Simulation summary

CsNdZnO<sub>3</sub> (P6<sub>3</sub>/mmc)
functional: r2SCAN meta-GGA
calculated density: 5.72 g/cc

full-Heusler Ba<sub>2</sub>AuSb
functional: HSE06 hybrid DFT
calculated E<sub>g</sub>^dir: 1.35 eV